Simulation summary

compound & symmetry & system & method & largest moment of an atom by PBEsol+U+V [μB] \\
\hline
ferropseudobrookite (iron dititanate) & - & element: Fe & PBEsol+U+V (U and V by linear response) & 3.38 \\
Ba3V2O7 & I4/mmm & element: V & PBEsol+U+V (U and V by linear response) & 0.81 \\
MnAlSbO5 & Pbam & element: Mn & PBEsol+U+V (U and V by linear response) & 2.76 \\
monoclinic MgFeGe$_{2}$O$_{6}$ & C2/c & element: Fe & PBEsol+U+V (U and V by linear response) & 3.45 \\